DFT results

crystal	space group	case	functional	remark	valence band maximum below the vacuum level [eV]
double perovskite RuDySr2O6	-	(10-1) face, top layer O, then O and O, from the bulk band edges	r²SCAN	4f levels left out	5.3
Ga2Cu2TeSe3	C2	(110) face, top layer Se, then Ga and Se, from the bulk band edges	r²SCAN	-	5.1